First-principles data

1. Sn2PbSi5 in P-42m, -1.5% uniaxial strain along [001]: PET-MAD-S 1.6 (machine-learned potential) strain energy 1.119 meV/atom, uniaxial stress σ (positive in tension) -0.914 GPa
2. tetragonal Rb₂MgSiSe₄ in I4̄2m: r²SCAN (remark: without LO-TO splitting) highest optical phonon frequency at Γ 417 cm^-1